{"compound": "hexagonal SiC", "space_group": "P6₃mc", "system": "Mo dopant on the Si sublattice at the C core of the 30° Shockley partial on the basal plane, 4H polytype, Burgers vector 1/3⟨1-100⟩, line along ⟨11-20⟩, glide plane (0001), core structure: glide set, with its core atoms paired along the line, one defect per 12.3 Å of line", "method": "HSE06 on r2SCAN geometries", "remark": "the same calculation in r2SCAN missed its lab check in Si", "binding energy to the dislocation in charge state 0 (positive = attractive) [eV]": 0.90, "binding energy to the dislocation in charge state +1 (positive = attractive) [eV]": 0.83}